DFT results

PH3 on fluorinated monoclinic HfO2(001) with F_br at 7.6 nm⁻², not dissociated, surface concentration 0.95E14 cm-2; RPBE-D3//r2SCAN+rVV10 (remark: not checked against measurements; one of several forms of this termination; the surface is metastable, as it has a lower form); ΔE_ads (negative means binding): -0.70 eV